Co_n (n = 2) on an α-cristobalite SiO₂(101) slab with 4.9 surface Si-H bonds per nm² (energetically best mounded or standing shape) was studied in r2SCAN+rVV10, where its closest Co···Co contact within the cluster equals 2.20 Å, its closest contact with a surface H atom equals 1.53 Å, its net Bader charge of the cluster equals 0.14 e, its Hirshfeld net spin population N↑ − N↓ of the cluster equals 4.1 Bohr magnetons and its metal–support adhesion energy of the whole cluster, with the free cluster held in its adsorbed shape (positive if bound) equals 1.06 eV.
a 5-atom Co cluster on Si(111), with one CH3 on each top Si atom (lowest flat-lying form) was studied in r2SCAN+rVV10 (remark: may include a change of the surface itself; an atom lies within the surface; the lowest form lies wholly beneath the top layer; the flat form isn't level), where its closest Co···Co contact within the cluster equals 2.64 Å, its closest contact with a surface Si atom equals 2.23 Å, its net Bader charge of the cluster equals -1.31 e, its Hirshfeld net spin population N↑ − N↓ of the cluster equals 4.3 Bohr magnetons and its metal–support adhesion energy of the whole cluster, with the free cluster held in its adsorbed shape (positive if bound) equals 13.84 eV.
Co_2/RuAl(110) (clean surface) (most stable horizontal arrangement) was studied in DFT (PBEsol), where its closest Co···Co contact within the cluster equals 2.57 Å, its closest contact with a surface Al atom equals 2.29 Å, its net Bader charge of the cluster equals -0.48 e, its Hirshfeld net spin population N↑ − N↓ of the cluster equals 3.4 Bohr magnetons and its metal–support adhesion energy of the whole cluster, with the free cluster held in its adsorbed shape (positive if bound) equals 7.48 eV.
Co_6 on clean monoclinic WO₃(001) (energetically best mounded or standing shape) was studied in r2SCAN+rVV10 (remark: an atom lies within the surface), where its closest Co···Co contact within the cluster equals 2.22 Å, its closest contact with a surface O atom equals 1.84 Å, its net Bader charge of the cluster equals 2.58 e, its Hirshfeld net spin population N↑ − N↓ of the cluster equals 11.0 Bohr magnetons and its metal–support adhesion energy of the whole cluster, with the free cluster held in its adsorbed shape (positive if bound) equals 8.45 eV.